PbSe [Fm-3m, cubic], cleavage on the (111) plane, cleavage between adjacent Se and Pb planes spaced 1.78 Å apart by r2SCAN meta-GGA (remark: not checked against measurements) -> peak traction (in rigid separation) 13.4 GPa, opening at the peak traction 0.96 Å
MgO [Fm-3m], cleavage on the (111) plane, cut between atomic planes 1.21 Å apart, with O outermost on one side and Mg on the other by r2SCAN meta-GGA (remark: not checked against measurements) -> peak traction (in rigid separation) 87.2 GPa, opening at the peak traction 0.8 Å
LiTaO3 [R3c, rhombohedral], cleavage through a sheet of interstitial H in the (01-12) plane, LiNbO3 prototype, 7.12 H/nm², i.e. 2 per primitive 2D cell, no net cell charge, cleavage between planes spaced 1.03 Å, Li-terminated versus O-terminated faces by r2SCAN+rVV10 on r2SCAN geometries (remark: not checked against measurements) -> peak traction (in rigid separation, estimated at r2SCAN's peak opening) 18.6 GPa, relative change in the peak traction (from the pure crystal's, estimated at r2SCAN's peak opening) -27.5 %